compound & case & method & remark & result \\
\hline
RP Sr$_3$Ti$_2$O$_7$ & biaxially strained (001) film, ε = +1%, space group I4/mmm & HSE06 on r2SCAN+rVV10 geometries & not checked against measurements & theoretical band gap 3.41 eV \\
wurtzite Al$_{0.67}$Sc$_{0.33}$N carrying Ca on the cation sublattice at 8.33% site occupancy and O on the anion sublattice at 8.33% site occupancy & zero stress, single Al$_{28}$Sc$_{16}$Ca$_4$N$_{44}$O$_4$ SQS, homogeneous polarization switching via the nonpolar h-BN-like phase & HSE06 on r2SCAN+rVV10 geometries & - & theoretical band gap (at the transition state) 2.73 eV \\